First-principles data

DD-PBE0 on HSE06 geometries gives a Zn–vacancy defect pair (Zn_Ga–Vac_N) in wurtzite GaN (charge +1, spin 1/2, about Cs symmetry, nucleus: Ga with 3 N at 1.90 Å, with the most spin, mean of 2 alike) (remark: this charge is never the stable one) a CQ(⁶⁹Ga) of 76.5 MHz and a net unpaired spin inside the atomic Voronoi polyhedron of 0.185 electrons.